First-principles data

LaRhAl in No. 62 was studied in r2SCAN, where its mean Bader charge on lanthanum atoms equals 1.30 e, its mean Bader charge on rhodium atoms equals -2.23 e and its mean Bader charge on aluminum atoms equals 0.93 e. YIrGa3 in No. 221 was studied in r2SCAN, where its reflectance at 450 nm equals 51 %, its reflectance at 550 nm equals 48 %, its reflectance at 633 nm equals 49 % and its reflectance at 650 nm equals 49 %. VPd9Cu2 in No. 123 was studied in r2SCAN, where its largest magnetic moment from the spin density integrated over an atomic sphere equals 1.63 μB. alpha-B in No. 166 was studied in r2SCAN, where its mean Bader charge on boron atoms equals 0.00 e. Ba4AlIr2O10 in No. 36 was studied in r2SCAN, where its first-neighbor distance r(Al–O) equals 1.77 Å, its first-neighbor distance r(Ir–O) equals 1.95 Å and its first-neighbor distance r(Ba–O) equals 2.58 Å. Within r²SCAN+rVV10, Ag2HgSnSe2S2 in No. 5 is found to have a bulk modulus K of 42 GPa. MgSn5Te6 in No. 12 was studied in r²SCAN shifted to the HSE06 gap + spin-orbit coupling, where its index of refraction for a-polarized light (589 nm) equals 4.00, its refractive index along the b axis at 589 nm equals 4.28 and its n(589 nm, E ⊥ ab) equals 4.20. EuGeBr4 in No. 5 was studied in r²SCAN+rVV10, where its magnetization equals 0.41 T. CsGeB3O7 in No. 33 was studied in r2SCAN, where its E_form equals -2.40 eV atom⁻¹. Within r²SCAN+rVV10, Tl2HgZnCl6 in C2/m is found to have a computed smallest direct band-gap energy Eg,dir of 2.33 eV and a computed band gap with SOC of 2.14 eV. MnPd3Zn2 in P4/mmm was studied in r2SCAN, where its E_form equals -0.58 eV atom⁻¹. Within r2SCAN, LiIrSn4 in No. 140 is found to have an intraband plasma frequency of 2.69 eV, a Fermi velocity vF (rms) of 5.01 ×10⁵ m/s, a figure of merit ρ0λ of 40.5 ×10⁻¹⁶ Ω m², a lowest plasma frequency ωp of 1.91 eV, an ωp,max of 3.81 eV and a ρ × λ (best axis) of 21.9 ×10⁻¹⁶ Ω m². Within r2SCAN, Ti2VIr in No. 131 is found to have a ρλ along the worst axis of 16.2 ×10⁻¹⁶ Ω m². C16H11N3O2 in P-1 was studied in HSE06, where its computed E_gap equals 2.04 eV. Within r²SCAN + spin-orbit coupling, ThH2Br2 in R-3m is found to have a VB spin splitting of 0.00 meV, a spin-splitting parameter α of the valence band of 0.00 eV Å, a conduction-band spin splitting of 0.00 meV and a spin-splitting parameter α of the conduction band of 0.00 eV Å. Within r2SCAN, Ce2BiON in No. 119 is found to have a net magnetization of 0.00 μ_B/atom. C2H4LiN5O6 in No. 15 was studied in r²SCAN+rVV10, where its volume per atom equals 9.8 Å3/atom. RbTlO2 in No. 166 was studied in r2SCAN, where its G equals 28.5 GPa, its tensile modulus equals 76.8 GPa, its Poisson's ratio ν equals 0.35, its crystal density equals 7.94 g/cm³, its bulk modulus of elasticity equals 83.1 GPa and its A^U equals 0.73. YbLu2Po4 in No. 10 was studied in r²SCAN+rVV10, where its L* equals 68, its a* coordinate in CIELAB color space equals -6, its b* (CIELAB color) equals -6 and its CIE 1976 a,b chroma equals 9. RuZnSi4 in No. 140 was studied in r2SCAN, where its ε2 at 0.5 eV excluding the intraband (Drude) term equals 8.8, its ε2 at 0.75 eV excluding the intraband (Drude) term equals 5.6, its ε2 at 1 eV excluding the intraband (Drude) term equals 6.7, its ε2 at 1.25 eV excluding the intraband (Drude) term equals 13, its ε2 at 1.5 eV excluding the intraband (Drude) term equals 21 and its ε2 at 2 eV excluding the intraband (Drude) term equals 26. Within r2SCAN, Sc2Mg3Cu4 in P-3m1 is found to have a volume per atom of 16.7 Å3/atom. Within r2SCAN, Ba2Pd6GaP in No. 166 is found to have a mean Bader charge on barium atoms of 1.33 e, a mean Bader charge on palladium atoms of -0.46 e, a mean Bader charge on gallium atoms of 0.37 e and a mean Bader charge on phosphorus atoms of -0.28 e. ordered Ca3Ga0.5Al0.5 in No. 139 was studied in r2SCAN, where its electric field gradient (EFG) Vzz at gallium nuclei equals -1.86 ×10²¹ V/m², its ηQ(Ga) equals 0.00, its modulus of the gallium nuclear quadrupole coupling e²Qq/h equals 7.67 MHz, its highest Ga NQR frequency equals 3.84 MHz, its electric field gradient (EFG) Vzz at aluminum nuclei equals -0.61 ×10²¹ V/m² and its ηQ(Al) equals 0.00. Within r2SCAN, PS3F in Pc is found to have a r2SCAN Eg w/o SOC of 2.34 eV. Within r2SCAN, Sr2Ca2Ni3C5 in No. 12 is found to have an unscreened free-carrier plasma energy ħω_p of 1.55 eV, a minimum Drude plasma frequency over polarization directions of 0.94 eV, a first (lowest) plasmon energy of 11.39 eV, an opaque-surface solar absorptance α_sol of 63 %, a T_vis of a 10 nm film of 45 % and a spectral width of the indefinite-permittivity range of 0.00 eV. Within r2SCAN, HfMn4Ni15 in No. 123 is found to have a Hf 5d projected DOS at the Fermi level (states/eV per Hf atom) of 0.21, a Mn 3d projected DOS at the Fermi level (states/eV per Mn atom) of 0.16 and a Ni 3d projected DOS at the Fermi level (states/eV per Ni atom) of 0.40. Within r²SCAN+rVV10, C26H24N6O8 in No. 2 is found to have a computed E_gap of 2.25 eV. Au2ZnSb in R-3m was studied in r2SCAN, where its first-neighbor distance r(Au–Zn) equals 2.63 Å and its first-neighbor distance r(Au–Sb) equals 2.90 Å. GeSe in No. 44 was studied in r²SCAN+rVV10 shifted to the HSE06 gap, where its static refractive index n(0) equals 3.49, its electronic contribution to the dielectric constant equals 12.2, its index of refraction at 589 nm equals 4.26, its long-wavelength birefringence equals 0.350, its birefringence Δn at 589 nm equals 0.555 and its threshold energy for direct absorption of 1 per micrometer equals 1.54 eV. In the lab, GeSe (Pnma) shows a refractive index of 4.25 (at 589 nm). TiNbSbO6 in No. 2 was studied in r2SCAN, where its hole eff. mass (16° from [111]) equals 0.53 m₀, its hole eff. mass (16° from [1−11]) equals 3.0 m₀ and its hole effective mass mh* at 6° from [100] equals 7.6 m₀. Th2IrBr2 in No. 166 was studied in r²SCAN+rVV10, where its number of electrons in occupied 6d states per Th atom equals 2.5, its band center ε_6d − EF of occupied Th states equals -3.13 eV, its number of electrons in occupied 5f states per Th atom equals 0.6, its band center ε_5f − EF of occupied Th states equals -2.79 eV, its number of electrons in occupied 5d states per Ir atom equals 7.8 and its band center ε_5d − EF of occupied Ir states equals -3.42 eV. Sc6Te3SeS2 in No. 12 was studied in r2SCAN, where its unscreened free-carrier plasma energy ħω_p equals 2.34 eV, its minimum Drude plasma frequency over polarization directions equals 1.05 eV, its first (lowest) plasmon energy equals 17.85 eV, its plasmonic figure of merit −ε′/ε″ at 633 nm equals 0.01, its opaque-surface solar absorptance α_sol equals 54 % and its T_vis of a 10 nm film equals 46 %.